Computed values

compound & symmetry & functional & tuned share of exact exchange at short range [%] & spread of the Wannier function that it's tuned on [Å²] \\
\hline
defect chalcopyrite cadmium gallium telluride & I$\bar{4}$, no. 82 & an optimally tuned hybrid (PBE-based) & 29.7 & 3.80 \\